{"compound": "ordered Mg₀.₅Cd₀.₅S", "space_group": "P3m1", "method": "DFT (PBEsol)", "remark": "without LO-TO splitting", "ω_max(Γ) [cm^-1]": 328}
{"compound": "AgMo₃", "space_group": "Cmmm", "method": "WC", "electronic DOS in a window of about ±0.2 eV centered on the Fermi energy [states/eV per atom]": 0.668, "Fermi velocity averaged over the Fermi surface [10⁵ m/s]": 5.838}